DFT results

ordered Ag5Ga0.5Al2.5F14 (space group P-1, No. 2)
functional: r2SCAN+rVV10
incompressibility: 68 GPa

YTe3 (space group Cmcm, No. 63)
functional: r2SCAN+rVV10
formation enthalpy: -1.1 eV atom⁻¹

AlPoAt (space group Pnma, No. 62)
functional: HSE06
computed smallest direct gap: 2.06 eV

LiBe2BO4 (space group Pmn21, No. 31)
functional: an optimally tuned hybrid (PBE-based)
computed difference between the minimum direct gap and the fundamental gap with the optimally tuned hybrid functional: 0.09 eV
tuned amount of Fock exchange in the short range: 35.6 %
second central moment of the Wannier function used in the tuning procedure: 0.81 Å²

PbSO3F4 (space group P213, No. 198)
functional: r2SCAN
theoretical density: 4.50 g/cm^3
decomposition energy (negative if stable): 168 meV atom⁻¹
atomization energy per atom: 3.58 eV atom⁻¹

Sc6Ir7Ga16 (space group Fm-3m, No. 225)
functional: r2SCAN
incompressibility: 145 GPa

TiGe2O6 (space group P42/mnm, No. 136)
functional: r2SCAN
high-frequency dielectric constant ε_∞ (r2SCAN): 4.95

RhMo2O6 (space group P42/mnm, No. 136), neutral Va_O defect
functional: r2SCAN with the RPA's correction
RPA-corrected E_f(V_O): 3.98 eV

LaGdSiO5 (space group P21/c)
functional: HSE06
computed smallest direct gap: 6.40 eV

Rb5Li4CuMg2Zn3TeS9 (space group P1, No. 1)
functional: r2SCAN+rVV10
formation enthalpy: -1.3 eV atom⁻¹

Lu3YO6 (space group R-3, No. 148)
functional: an estimate of Ce³⁺'s light (r2SCAN+U ΔSCF and a learned potential's force constants, scaled to measurement)
predicted energy of the 5d–4f luminescence of Ce³⁺: 2.21 eV

GdBiV6O18 (space group P1)
functional: r2SCAN
incompressibility: 37 GPa

sulvanite Cu3NbS4
functional: r2SCAN
computed band gap: 1.8 eV

Hf2Si3 (space group P-4m2, No. 115)
functional: r2SCAN
G: 73 GPa
modulus of elasticity: 187 GPa

Ti13Se12S14 (space group P-3m1, No. 164)
functional: r2SCAN+rVV10
G: 27 GPa
modulus of elasticity: 66 GPa

Zr2CTe (space group P63/mmc, No. 194)
functional: r2SCAN
computed band gap: 0.0 eV

Ba3CaMg2Sn3 (space group P4/nmm, No. 129)
functional: r2SCAN
incompressibility: 31 GPa

AuSbP2F12 (space group Cmce, No. 64)
functional: HSE06+D3
net spin moment: 0.0 μB per atom

K4Au2Se (space group I4/mmm)
functional: r2SCAN+rVV10
theoretical density: 4.58 g/cm^3
decomposition energy (negative if stable): 43 meV atom⁻¹
atomization energy per atom: 2.66 eV atom⁻¹

Ca3(PO4)2 (space group R-3m, No. 166)
functional: r2SCAN
theoretical density: 3.48 g/cm^3
decomposition energy (negative if stable): 15 meV atom⁻¹
atomization energy per atom: 5.87 eV atom⁻¹
experimental value: density 3.47 g/cm³ (tuite); Ca3(PO4)2 (phase not stated): cohesive energy 7278 kJ/mol (298 K, standard enthalpy of atomisation)

CdSiP2 (space group Pna21), carriers: holes
functional: HSE06
HSE06 hole effective mass along the lightest direction: 0.23 m0
m_h* in the heaviest direction (HSE06): 1.43 m0
assured valence-band density of states effective mass at the HSE06 level: 0.66 m0
p-type Fermi surface complexity factor calculated with the HSE06 hybrid functional: 1.5
assured p-type complexity factor at the HSE06 level: 1.5
smallest HSE06 direct gap between the top two valence bands near the band edge: 0.13 eV

W5Re2C7 (space group Amm2)
functional: PBEsol
atomic volume: 10 Å³ per atom

Ca4Sc3Ir2O4 (space group I4/mmm)
functional: r2SCAN
atomic volume: 15 Å³ per atom

FeAsO4 (space group Pnma, No. 62)
functional: r2SCAN+U
incompressibility: 61 GPa

LiMnSb3O10 (space group P42nm)
functional: r2SCAN+U
atomic volume: 11 Å³ per atom

Zr3TaN4 (space group R-3m, No. 166), (01-18) surface plane
functional: r2SCAN
surface energy γ: 1.5 J/m2

Pd2CuB (space group Cmcm, No. 63), (130) surface plane
functional: r2SCAN
E_vac − E_F: 5.1 eV

LaBiO3 (space group P-43m, No. 215)
functional: r2SCAN+U
net spin moment: 0.0 μB per atom

SrAl4O6 (space group P-31c, No. 163)
functional: HSE06
computed band gap: 4.1 eV

CaPb2CdTe2O12 (space group P-3, No. 147)
functional: G0W0@r2SCAN
computed G₀W₀ quasiparticle band gap: 3.15 eV

Nb4MoGe5Sb5 (space group P4/nmm)
functional: r2SCAN
remark: the magnetic order is undecided
net spin moment: 0.0 μB per atom

Sn6SiO8 (space group P63mc)
functional: r2SCAN, averaged at 300 K, over all directions
avg. m_h*: 3.91 m0